- PtBe5 (No. 216), hole-type charge carriers: HSE06 + SOC absolute Seebeck coefficient S(T = 600 K) at doping level N = 1e+18 cm⁻³ 195 uV/K, absolute Seebeck coefficient S(T = 600 K) at doping level N = 1e+19 cm⁻³ 300 uV/K, absolute Seebeck coefficient S(T = 600 K) at doping level N = 1e+20 cm⁻³ 212 uV/K, absolute Seebeck coefficient S(T = 600 K) at doping level N = 1e+21 cm⁻³ 69 uV/K